First-principles data

Crystal	Case	Functional	Remark	Adsorbed-product state energy with respect to the isolated reactants [eV]	Reaction energy from the separated reactants to the separated products [eV]	ΔE_rxn (separated reactants → separated products, surface annealed) [eV]	Energy required to desorb the gaseous product [eV]
aminated monoclinic HfO2(001), with 3.8 bridging NH2 and 3.8 bridging OH per nm²	reaction Ru(tmm)(CO)3 → Ru(tmm)(CO)2* + CO (Ru(tmm)(CO)3 = tricarbonyl(trimethylenemethane)ruthenium), 1.06 nm² cell	HSE06-D3(BJ)//r2SCAN+rVV10	not checked against measurements; the slab has a lower form	0.40	0.68	0.56	0.27